decomposition of *Rh(CH₂CHCH₂)₃ to *Rh(CH₂CHCH₂)₂ and *CH₂CHCH₂ on NH-modified Rh(111) (NH coverage 3.8 nm⁻²), 1.57 nm² cell by rev-vdW-DF2 (remark: this method missed its lab check on clean surfaces' barriers; only an estimate, as no saddle converged) -> activation energy (E_a) relative to the adsorbed reactant state 0.54 eV
elementary reaction SiH₃Cl* → SiH₂Cl* + H* on the Si-terminated (111) surface of C54-phase TiSi₂ at a preadsorbed Br coverage of 8.8 nm⁻², 1.36 nm² cell by RPBE//rev-vdW-DF2 (remark: the surface itself rearranges; the layer rearranges into a lower form than its reference; the layer has a lower arrangement that the search missed; the barrier may be too high, as the path starts above the reactants' lowest state; counts from the reactant's rearranged layer; the top may be too high, as its layer is in a higher form than the reactant's; the search may have missed a lower arrangement of the layer; may include a further rebuilding of the surface; the layer is metastable; the reactant is unbound in this method, so this means little) -> activation energy (E_a) relative to the adsorbed reactant state 2.79 eV
reaction Ru(acac)2(CO)2* → Ru(acac)(CO)2* + acac* on Ru(10-15), acac: acetylacetonate by rev-vdW-DF2 (remark: this method missed its lab check; the barrier may be far too high, as the path may not begin at the reactant's lowest pose; DFT didn't follow the whole path) -> activation energy (E_a) relative to the adsorbed reactant state 0.28 eV
the reaction Al(CH3CH(CH2)CH3)3I* → Al(CH3CH(CH2)CH3)2I* + CH3CH(CH2)CH3* on Al/Cu-terminated θ-CuAl2(101) by RPBE//rev-vdW-DF2 (remark: an earlier saddle may be higher; only an estimate, as no saddle converged) -> activation energy (E_a) relative to the adsorbed reactant state 0.47 eV
F loss from SiF₄* to give SiF₃* and F* on the Si-terminated (210) facet of HfSi (axis convention b < c < a) by r2SCAN+rVV10//rev-vdW-DF2 (remark: the same calculation in rev-vdW-DF2 missed its lab check; DFT didn't follow the whole path) -> activation energy (E_a) relative to the adsorbed reactant state 0.16 eV, transition-state energy relative to the gas-phase reactant -0.33 eV
the reaction SiF3* → SiF2* + F* on Ir(100) by optB88-vdW//rev-vdW-DF2 (remark: the same calculation in rev-vdW-DF2 missed its lab check) -> activation energy (E_a) relative to the adsorbed reactant state 1.29 eV
the reaction Ni(CH2CHCH2)2* → Ni(CH2CHCH2)(CH2CCH2)* + H* on Ni-terminated δ-Ni2Si(100) (axes b < a < c) precovered with 6.7 CH3 per nm², 1.05 nm² cell by RPBE//rev-vdW-DF2 (remark: the layer rearranges into a higher form than its reference, and a lower one may exist; the reactant is unbound in this method, so this means little) -> activation energy (E_a) relative to the adsorbed reactant state 1.89 eV
decomposition of adsorbed Hf(HBr)(NH₂)Br₂ to adsorbed Hf(NH₂)Br₂ and adsorbed HBr on Hf/N-terminated HfN(100) by r2SCAN+rVV10//rev-vdW-DF2 (remark: the same calculation in rev-vdW-DF2 missed its lab check; a structure isn't fully relaxed; a bond is so stretched that an adsorbate may be little more than its pieces; freeing the products takes more than this barrier; the barrier may be far too high, as the path may not begin at the reactant's lowest pose; only an estimate, as no saddle converged; a reactant or product has no intact minimum) -> activation energy (E_a) relative to the adsorbed reactant state 0.64 eV
AlH(CH₃)* → AlH* + CH₃* on Al-terminated Ni₂Al₃(101̄1) by rev-vdW-DF2 (remark: this method missed its lab check) -> activation energy (E_a) relative to the adsorbed reactant state 0.57 eV
the reaction Co(CH2CHCH2)(CO)3* → Co(CH2CHCH)(CO)3* + H* on Si-terminated CoSi2(111) precovered with 16.1 Si per nm², 1.49 nm² cell by RPBE//rev-vdW-DF2 (remark: the barrier may be too low, as DFT didn't follow the whole path) -> activation energy (E_a) relative to the adsorbed reactant state 0.70 eV, transition-state energy relative to the gas-phase reactant 0.65 eV
reaction SiHCl3* → SiHCl2* + Cl* on Si-terminated tetragonal MoSi2(112) precovered with 3.6 (Cp) per nm², 1.65 nm² cell by RPBE//rev-vdW-DF2 (remark: the barrier may be too high, as the path starts above the reactants' lowest state; the layer rearranges into a higher form than its reference, and a lower one may exist; the search may have missed a lower arrangement of the layer; DFT didn't follow the whole path; the reactant is unbound in this method, so this means little) -> activation energy (E_a) relative to the adsorbed reactant state 3.04 eV
CoSi(100) surface reaction SiH₃N(C(CH₃)(NCH(CH₃)₂))(CH(CH₃)₂) → SiH₂N(C(CH₃)(NCH(CH₃)₂))(CH(CH₃)₂) + H (Co/Si termination, all species adsorbed) by r2SCAN+rVV10//rev-vdW-DF2 (remark: the same calculation in rev-vdW-DF2 missed its lab check; a lower, chelated state may have been missed; it probably has a faster way to split; the slab's lower magnetic state isn't used) -> activation energy (E_a) relative to the adsorbed reactant state 0.59 eV
the reaction Mo(N(CH3)2)4* → Mo(CH3NCH2)(N(CH3)2)3* + H* on Mo(110) precovered with 14.3 Al per nm², 1.75 nm² cell by r2SCAN+rVV10//rev-vdW-DF2 (remark: the same calculation in rev-vdW-DF2 missed its lab check on clean surfaces' barriers; the barrier may be too high, as the path starts above the reactants' lowest state) -> activation energy (E_a) relative to the adsorbed reactant state 0.94 eV, transition-state energy relative to the gas-phase reactant -0.16 eV
surface step AlH(CH₃)₂(ads) → AlH(CH₃)(ads) + CH₃(ads) on Al/Ni-terminated NiAl(110) with a preadsorbed CH₂CHCH₂ coverage of 3.2 nm⁻², 0.94 nm² cell by r2SCAN+rVV10//rev-vdW-DF2 (remark: the same calculation in rev-vdW-DF2 missed its lab check on clean surfaces' barriers; the saddle has no imaginary mode on a rigid slab) -> activation energy (E_a) relative to the adsorbed reactant state 0.43 eV, reverse activation energy relative to the separately adsorbed products 0.34 eV, transition-state energy relative to the gas-phase reactant -1.65 eV, coverage-induced shift of the transition-state energy from its clean-surface value, both relative to the gas phase 0.12 eV
reaction Al(C2H5)* → Al* + C2H5* on Al-terminated Al3Ti(110) precovered with 10.7 C per nm², 1.4 nm² cell by RPBE//rev-vdW-DF2 (remark: the surface itself rearranges; the layer has a lower arrangement that the search missed; may include a further rebuilding of the surface) -> activation energy (E_a) relative to the adsorbed reactant state 0.81 eV
reaction Mo(Cp)* → Mo* + (Cp)* on Si-terminated Mo5Si3(110) by optB88-vdW//rev-vdW-DF2 (remark: the same calculation in rev-vdW-DF2 missed its lab check; the saddle has no imaginary mode on a rigid slab; a much lower path may exist) -> activation energy (E_a) relative to the adsorbed reactant state 3.00 eV